First-principles data

Within r²SCAN, polar orthorhombic ZrO2 with Te substituting for 6.25% of the cations (stress-free, one quasi-random Zr30Te2O64 cell) (remark: not checked against measurements) is found to have a lattice parameter a of 5.311 angstrom, a b-axis lattice constant of 5.089 angstrom and a c-axis lattice parameter of 5.108 angstrom.

an O vacancy occupied by a single H atom in a-Ga2O3 (charge -1, with H bonded to Ga at 1.52 Å, and 2.53 Å from the nearest O) was studied in r²SCAN (remark: a learned potential made the glass; this method's wavenumbers just missed their lab check), where its largest harmonic wavenumber of the hydrogen vibrations equals 2103 1/cm and its QTAIM charge of H equals -0.34 e.

Within r2SCAN+rVV10, a 3-atom Ni cluster on hydroxylated α-Al2O3(0001), with 15.3 bridging OH per nm² (lowest form found, unreacted with the surface) (remark: this method missed its lab check) is found to have an E_b/n relative to isolated adatoms (positive = attractive) of 1.00 eV, a formation energy per metal atom (reference: bulk metal) of 2.64 eV and an E_bind per atom, free-atom reference (positive = stable) of 2.21 eV.

Within HSE06 ΔSCF on r2SCAN+rVV10 geometries, a Cl atom (in ClMoO2; bonded to Mo, and to Y of the surface) of reacted MoO2Cl2 (split into ClMoO2 (on O and Y) and Cl (on Y)) on bare (111) slab of bixbyite-phase Y2O3 (coverage 0.52 per nm²) (remark: not checked against measurements; other products may be lower) is found to have a Cl 2p3/2 CLS vs. Mo-bonded Cl in gas-phase MoO2Cl2 of -3.18 eV.